r2SCAN+rVV10 with HSE06 band edges gives Fm-3m NbN(100) on Fm-3m BaO(100) (remark: this method failed a lab check: a barrier's change between two metals on one substrate) an electron barrier of -0.000933 eV and a hole barrier of 3.23 eV.
r2SCAN+rVV10 predicts that the TaN-ended Ta2N (−12−11)–Re (0001) interface has a work of separation of 4.65 J/m², a work of adhesion (at most twice the metal's surface energy) of 4.65 J/m², a contact angle of 63.3 degrees and a spacing of 2.23 Å.
HSE06 + spin-orbit coupling gives AlAs0.75Sb0.25/AlAs on AlAs0.75Sb0.25(001) an electron barrier from the first layer into the second of -0.113 eV, a hole barrier from the first layer into the second of 0.286 eV, a calculated first layer's gap of 1.62 eV and a calculated second layer's gap of 1.79 eV.
r2SCAN+rVV10 gives an Al (110)/AlGaAs2 (100) [zincblende (110)] junction a shortest distance across of 2.49 Å and an interface dipole of -0.412 eV.